With r2SCAN+rVV10, we obtain for SnMg3SeTe3 (Pmm2) an electron effective mass m* of 0.47 mₑ.
Calculations on In4GaP4As (Imm2) with AK13 yield an electron effective mass m* of 0.13 mₑ.
Calculations on Cu2Ga2Se3S (C2) with HSEsol yield an electron effective mass m* of 0.13 mₑ.
Calculations on MgZn5Se2Te4 (P3m1) with DFT-r2SCAN yield an electron effective mass m* of 0.18 mₑ.
Calculations on Al5P2Sb3 (I-4m2) with DFT-r2SCAN yield an electron effective mass m* of 0.25 mₑ.
Calculations on BaCdO2 (R-3m) with HLE16 yield an electron effective mass m* of 0.39 mₑ.
With DFT-PBEsol, we obtain for Cs2KInBr4 (P2/m) an electron effective mass m* of 0.56 mₑ.
With DFT-HSE06, we obtain for LaTlO3 (P63/mmc) an electron effective mass m* of 0.38 mₑ.
Calculations on Mg3Cd3Se5Te (P3m1) with optB88-vdW yield an electron effective mass m* of 0.11 mₑ.
With HISS+SOC, we obtain for Y2ZnGeO6 (R3) an electron effective mass m* of 0.47 mₑ.
Calculations on BeCd3Te3S (Cm) with vdW-DF3-opt2 yield an electron effective mass m* of 0.10 mₑ.
With DFT-r2SCAN, we obtain for Cu2SiS3 (Imm2) an electron effective mass m* of 0.40 mₑ.
Calculations on NbCoSi (F-43m) with rSCAN yield an electron effective mass m* of 0.23 mₑ.
Calculations on Ag2CuSbS4 (I-4) with DFT-HSE06 yield an electron effective mass m* of 0.16 mₑ.
Calculations on Li12SbAs3 (Pm-3m) with PBEsol+D3 yield an electron effective mass m* of 0.37 mₑ.
With mTASK, we obtain for Y2In3Ga3As8 (P3m1) an electron effective mass m* of 0.10 mₑ.